Formula, Symmetry, System, Method, Remark, ΔEf [eV], observed
antifluorite dipotassium monosulfide, -, "neutral V_K center, supercell of 24 atoms, under potassium-rich conditions", WC, doubtful: it includes the strain energy of another functional's geometry, 2.97, -
cadmium(II) telluride, #156, "neutral V_Te center, supercell of 36 atoms, under cadmium-rich conditions", GGA-PBE, doubtful: it includes the strain energy of another functional's geometry, 0.98, -
GaAlGeO5, #7, "neutral V_Al center (5-fold site), supercell size: 32 atoms, reference: pure elements", r²SCAN, doubtful: it includes the strain energy of another functional's geometry, 13.63, -
WNbSe2Te2, #156, "neutral W_Nb center, supercell size: 24 atoms, reference: pure elements", PBE+D3(BJ), -, 0.92, -
CuPt-ordered Ga2AsSb, R3m, "neutral Ga interstitial, 28-atom cell, from the pure elements", RPBE, doubtful: it includes the strain energy of another functional's geometry, 1.83, -
Al6P5As, Pmm2, "neutral P vacancy (site 2 of 3), 24-atom cell, from the pure elements", r²SCAN, doubtful: it includes the strain energy of another functional's geometry, 4.79, -
Cu2Al3, #164, "neutral C_i center, supercell of 30 atoms, under copper-rich conditions", GGA-PBE, -, 2.08, -
TiSiC2, P3m1, "neutral Si vacancy (site 2 of 2), under -1.5% of biaxial strain in the (0001) plane (on the ordered crystal's own axes), 32-atom cell, from the pure elements", SevenNet-0 (machine-learned potential), "doubtful: the cell, or its vacuum, may be too small for this result", 6.62, -
rock-salt hafnium(III) nitride, -, "neutral N_i center, supercell of 32 atoms, under hafnium-rich conditions", GGA-PBEsol, -, 6.88, -
Na3OCl, #221, "neutral V_O center, supercell size: 40 atoms, reference: pure elements", r²SCAN+D3(BJ)-ATM, -, 5.58, -
CsYO2, #194, "neutral Li_i center, supercell size: 32 atoms, reference: pure elements", GGA-PBE, doubtful: it includes the strain energy of another functional's geometry, 1.70, -
WSiC2, P3m1, "neutral W vacancy (site 2 of 2), 32-atom cell, from the pure elements", AM05, doubtful: it includes the strain energy of another functional's geometry, 2.90, -
C15 LaIr2, -, "neutral V_La center, supercell of 24 atoms, under iridium-rich conditions", r²SCAN, doubtful: it includes the strain energy of another functional's geometry, 0.90, -
Ge3Si3N8, R-3m, "neutral Ge-on-Si antisite, 28-atom cell, from the pure elements", PET-MAD-S 1.6 (machine-learned potential), -, 2.75, -
wurtzite MgTe, P63mc, "neutral H interstitial, 36-atom cell, Te-rich", GGA-PBEsol, doubtful, 2.07, -
Hf, Fm-3m, "neutral Hf vacancy, 27-atom cell, from the pure elements", MACE-MPA-0 (machine-learned potential), -, 2.17, "Hf (α (hcp), P63/mmc): vacancy formation energy = 2.45 eV"
Ga4AlSb5, Cm, "neutral H interstitial, 30-atom cell, from the pure elements", GGA-PBE, doubtful, 1.28, -
CdHgZn2S4, #156, "neutral V_S center (next to 3 Hg and 1 Zn), (0001) biaxial strain ε = +2.4%, 32-atom cell, relative to the pure elements", MACE-MPA-0 (machine-learned potential), -, 1.45, -
ZnAl3C3, #160, "neutral V_Zn center, supercell size: 28 atoms, reference: pure elements", PET-OMAD-S (machine-learned potential), -, 2.93, -
SnGe3, #186, "neutral V_Ge center (next to 4 Ge), supercell of 32 atoms, under tin-rich conditions", revTPSS, doubtful: it includes the strain energy of another functional's geometry, 1.06, -
Hf3Zr2S3Se7, #156, "neutral V_Se center (site 2 of 7), supercell size: 45 atoms, reference: pure elements", PET-OMat-S (machine-learned potential), doubtful: it includes the strain energy of another functional's geometry, 2.65, -
Hf2ZrS4Te2, -, "neutral Zr-on-Hf antisite in a sheet, 36-atom cell, from the pure elements", GGA-PBEsol, -, -0.04, -
zinc telluride, -, "neutral V_Te center, supercell of 32 atoms, under tellurium-rich conditions", r²SCAN, -, 3.46, -
SnGeSiN4, P21/m, "neutral Ge vacancy, 28-atom cell, from the pure elements", PET-OMat-S+D3(BJ) (machine-learned potential), -, 9.07, -